DFT results

Compound	System	Method	Mean bond length d_O–Si from the defect O to its 2 nearest Si atoms (64-atom host supercell, 1×1×1 k-mesh) [angstrom]	Total spin moment m_spin [μB]
diamond cubic silicon	O_Si, C2v-symmetric defect, net charge -1	r2SCAN	1.679	1